## CsNaZnO2 (space group No. 15)
PBEsol results
total (electronic + ionic) dielectric constant: 12.6

## Zn4AsPN6 (space group Cm), +1% biaxial strain in the (010) plane
PBEsol results
total (electronic + ionic) dielectric constant: 11.4

## YScIn2N4 (space group No. 10)
PBEsol results
total (electronic + ionic) dielectric constant: 49.0

## LiCl (space group No. 194)
r2SCAN+D3(BJ)-ATM results
total (electronic + ionic) dielectric constant: 14.2
lab value: LiCl (Fm-3m): static permittivity 11.9